| compound | case | functional | remark | average reaction energy from zero to this coverage [eV] |
|---|---|---|---|---|
| Si0.5Ge0.5(100)-(2×1), with one Cl on each dimer atom, after replacing 4.9 Cl per nm² by F | reaction Cl(surface) + 1/2 F2(g) → F(surface) + 1/2 Cl2(g), 1.23 nm² cell | RPBE//r2SCAN+rVV10 | r2SCAN+rVV10 missed its lab check on metals; a rebuilt layer, which a real surface needn't reach; one random arrangement of the alloy | -2.02 |